We ran HSEsol on a (100)-oriented surface of AlGa3La [I4mm, no. 107] (4.5 Å film) (remark: doubtful: it includes the strain energy of another functional's geometry) and found that its surface formation energy is 0.94 J m⁻².
When a (010)-oriented surface of Ni2CaP4 [Fddd, no. 70] (4.6 Å film) is calculated with optPBE-vdW (remark: doubtful: it includes the strain energy of another functional's geometry), the surface formation energy is 1.01 J m⁻².
We ran HSE06 on a (110)-oriented surface of PbSrSe2 [P4/mmm, no. 123] (18.4 Å film) (remark: doubtful) and found that its surface formation energy is 0.15 J m⁻².
We ran LDA on a (010)-oriented surface of Ga5AgCa6 [Cmmm, no. 65] (23.0 Å film) (remark: doubtful: it includes the strain energy of another functional's geometry) and found that its surface formation energy is 0.90 J m⁻².
We ran HSE06 on the (11-20) surface of Mg6Pd2Cu [P-3m1] (6.9 Å film) (remark: doubtful: it includes the strain energy of another functional's geometry) and found that its surface formation energy is 0.90 J m⁻².
When a (001)-oriented surface of Pd7Fe2 [Fmmm, no. 69] (11.6 Å film) is calculated with PBEsol, the surface formation energy is 2.07 J m⁻².
We ran SOGGA on a (001)-oriented surface of LaBrI2 [P21/m, no. 11] (15.0 Å film) (remark: doubtful: it includes the strain energy of another functional's geometry) and found that its surface formation energy is 0.08 J m⁻².
When a (110)-oriented surface of AgTi2Zr3 [P4/mmm, no. 123] (6.5 Å film) is calculated with r2SCAN, the surface formation energy is 1.68 J m⁻².
When a (100)-oriented surface of In2SrI4 [C2/m, no. 12] (6.1 Å film) is calculated with r2SCAN, the surface formation energy is 0.05 J m⁻².
When the (11-20) surface of BaCa2Mg2In2 [R-3m] (12.7 Å film) is calculated with HSE06 (remark: doubtful: it includes the strain energy of another functional's geometry), the surface formation energy is 0.73 J m⁻².
When a (001)-oriented surface of Pt2YMg4 [P42/mnm, no. 136] (11.1 Å film) is calculated with r2SCAN+D3(BJ)-ATM (remark: doubtful: it includes the strain energy of another functional's geometry), the surface formation energy is 1.30 J m⁻².
We ran PET-OMAD-S (machine-learned potential) on a (010)-oriented surface of PtBa6S5 [C2/m, no. 12] (20.1 Å film) and found that its surface formation energy is 0.66 J m⁻².